{"formula": "gas-phase negative ion formation via e⁻ + FeI2(CO) → FeI(CO) + I⁻", "xc": "ωB97M-V//ωB97X-D3(BJ)", "remark": "not checked against measurements", "thermochemical threshold Eth(0 K) [eV]": -0.68}
{"formula": "low-density amorphous InGaZnO4 (5.24 g/cm³)", "case": "H atom (neighbours Zn at 1.77 Å (which has 4 O), In at 2.38 Å (5 O); nearest O at 2.29 and 2.43 Å) with the most spin in its sphere at interstitial H (charge 0; as H on metal; nearest metals Zn at 1.8 Å, In at 2.4 Å, Zn at 2.6 Å, In at 2.7 Å and Zn at 2.8 Å)", "xc": "LAK on r2SCAN geometries", "remark": "a learned potential made the glass; the structure isn't a minimum in HSE06; this form is never the stable one in HSE06", "¹H Fermi contact hyperfine coupling [MHz]": 810, "smallest-magnitude principal value of the ¹H hyperfine tensor [MHz]": 806, "intermediate-magnitude principal value of the ¹H hyperfine tensor [MHz]": 809, "principal hyperfine parameter Aii of ¹H (largest in magnitude) [MHz]": 816}
{"formula": "surface reaction SiHBr3_ads → SiHBr2_ads + Br_ads on single-crystal Mo(110)", "xc": "r2SCAN+rVV10//rev-vdW-DF2", "remark": "the same calculation in rev-vdW-DF2 missed its lab check; it probably has a faster way to split", "activation barrier relative to the adsorbed reactant [eV]": 0.03, "ETS relative to the gas-phase reactant [eV]": -1.05}
{"formula": "amorphous Ga-Zn oxide (Ga:Zn = 1:5)", "case": "O atom (bonded to 1 Ga and 3 Zn; 3.67 Å from the defect) at an O vacancy (charge +2; the missing O was bonded to 4 Zn; nearest metals Zn at 2.4 Å, Zn at 2.5 Å, Zn at 2.5 Å, Zn at 2.7 Å and Zn at 3.6 Å)", "xc": "LAK on r2SCAN geometries", "remark": "such values missed their lab check; a learned potential made the glass", "¹⁷O C_Q [MHz]": -2.46}
{"formula": "initially bare TiN(100), then modified (N replaced by 2 O: 2.8 per nm²)", "case": "recoil ejection of TiO from the surface, kick along the outward normal to the group TiO as a whole, which has 3 Ti-N and 2 Ti-O bonds to the surface and whose Ti lies 1.64 Å below the highest atom, 0.71 nm² cell at 0 K, one trajectory after a recoil of 6.981 eV", "xc": "r2SCAN molecular dynamics", "backward pull on the TiO unit 152.31 fs into the trajectory [eV/Å]": 0.26}
{"formula": "O substituting for one Ni atom at a depth of 0.7 Å in Si-terminated NiSi2(111)", "case": "O displaced from the lattice site after relaxation", "xc": "r2SCAN+rVV10 on rescaled rev-vdW-DF2 geometries", "remark": "the same calculation in rev-vdW-DF2 missed its lab check on pure metals", "substitution energy with O referenced to gas-phase H2O minus H2 and Ni to ferromagnetic bulk Ni [eV]": 1.58, "seg. energy (ref. like site at depth 3.8 Å, negative favors this site) [eV]": -1.02}
{"formula": "Al2O3/Ga-terminated GaAs(001)", "case": "Ga atom (bonded to 4 As at 2.45 to 2.47 Å; 9.0 Å into the GaAs from the interface) in a stack", "xc": "HSE", "remark": "one small model of the interface", "IAO atomic charge of gallium in the electronic ground state [e]": 0.08}
{"formula": "Rb + Mo system (two neutral atoms in free space)", "case": "pair energy minus the sum of the isolated-atom energies, lowest state found", "xc": "scalar-relativistic CCSD(T)", "remark": "not checked against measurements", "energy relative to the separated atoms at R = 1 Å [eV]": 201.0, "energy relative to the separated atoms at R = 1.1 Å [eV]": 131.4, "energy relative to the separated atoms at R = 1.2 Å [eV]": 86.98, "energy relative to the separated atoms at R = 1.3 Å [eV]": 58.07, "energy relative to the separated atoms at R = 1.4 Å [eV]": 39.19, "energy relative to the separated atoms at R = 1.5 Å [eV]": 26.67}
{"formula": "Al/Sc-terminated Al3Sc(111) with adsorbed AlBr3", "xc": "RPBE//rev-vdW-DF2", "remark": "the same calculation in rev-vdW-DF2 missed its lab check on binding energies", "free energy of adsorption with harmonic vibrational contributions at 200 °C and 10 Pa [eV]": 0.20, "free energy of adsorption with harmonic vibrational contributions at 300 °C and 10 Pa [eV]": 0.45, "free energy of adsorption with harmonic vibrational contributions at 400 °C and 10 Pa [eV]": 0.70}
{"formula": "surface-bound SiN on aluminum-terminated RuAl(100)", "xc": "rev-vdW-DF2", "adsorbate net charge from Bader charge analysis [e]": -2.19, "adsorbate-induced work function change, one adsorbate per 1.07 nm² [eV]": 0.50, "top harmonic vibrational frequency of the adsorbed species [cm⁻¹]": 759}
{"formula": "gas-phase dissociative ionization e⁻ + dmamp → (CH3)2NCH2C(O)CH3⁺ + CH3 + 2 e⁻", "case": "parent molecule: 1-dimethylamino-2-methyl-2-propoxyl radical", "xc": "B2GP-PLYP-D3(BJ)//ωB97X-D3(BJ)", "remark": "not checked against measurements", "thermochemical threshold Eth(0 K) [eV]": 7.61}
{"formula": "gas-phase reaction Hf(NH2)2(NMe2)2 → Hf(NH2)2(NMe2) + NMe2", "xc": "a collision-limit estimate on PBE0-D3(BJ)", "remark": "not checked against measurements", "log10 of the upper-bound first-order rate constant (s⁻¹) in the high-pressure limit at 200 °C": -21.2, "log10 of the upper-bound first-order rate constant (s⁻¹) in the high-pressure limit at 300 °C": -14.1, "log10 of the upper-bound first-order rate constant (s⁻¹) in the high-pressure limit at 400 °C": -9.2}
{"formula": "surface-bound BO on silicon-terminated TaSi2(10-12)", "xc": "r2SCAN+rVV10//rev-vdW-DF2", "remark": "the same calculation in rev-vdW-DF2 missed its lab check", "formation energy E_f with respect to gaseous BH3, H2O and H2 [eV]": -1.82}
{"formula": "[AlF5(H2O)]²⁻(aq)", "case": "singlet octahedral complex", "xc": "ωB97M-V/SMD//B3LYP-D4 with no outer waters", "Al IAO atomic charge [e]": 1.50, "average intrinsic atomic orbital (IAO) charge per F ligand [e]": -0.73, "net charge on the water ligand from IAO population analysis [e]": 0.13, "q_IAO(most positive H) [e]": 0.423}
{"formula": "Pca2_1 Hf0.5Zr0.5O2:V with 12.5% V and 3.12% charge-compensating vacancies, both on the cation sublattice", "case": "unstressed, one Zr14Hf13V4O64 special quasi-random structure, single-domain, long axis labelled 1, positive 3 along the polarization relative to the fluorite parent phase", "xc": "GGA-PBEsol", "remark": "not checked against measurements", "elastic constant C11 [GPa]": 170, "elastic constant C22 [GPa]": 288, "elastic constant C33 [GPa]": 299, "elastic constant C23 [GPa]": 97, "elastic constant C13 [GPa]": 51, "elastic constant C12 [GPa]": 63}
{"formula": "amorphous TiO2 with 4.1 OH per nm²", "case": "reaction O-H* + MoO2Cl2 → O-MoO2Cl* + HCl at a full inhibitor layer of acetic acid (bound by AcOH + OH* → C2H3O2* + H2O; 4.1 per nm²), less one molecule per cell,, 1.46 nm² cell", "xc": "HSE06-D3(BJ)//r2SCAN+rVV10", "remark": "not checked against measurements; one patch of a glass that a learned potential made", "ΔE‡ relative to the separated reactants [eV]": -0.40, "surface reaction barrier starting from the adsorbed state [eV]": 0.79, "shift of the transition-state energy by the inhibitor, inhibited less uninhibited surface, each at its best site [eV]": 0.67, "energy of the adsorbed products relative to the separated reactants [eV]": -0.90, "net reaction energy with reactants and products at infinite separation [eV]": -0.56}